According to DFT (r2SCAN), the (101) facet of defect chalcopyrite HgAl₂Te₄ has a surface energy σ of 0.34 J m⁻².